TaPd (#51) was studied in rev-vdW-DF2, where its volume equals 16.2 Å³ per atom.